Computed values

## monoclinic BiMnS2Br [C2/m], neutral Mn-site vacancy (next to 4 Br and 2 S), cell size N_atoms = 30
revTPSS results
remark: not the ground state
net spin moment of the cell: 23 μB
largest spin moment on one atom: 4.232 μB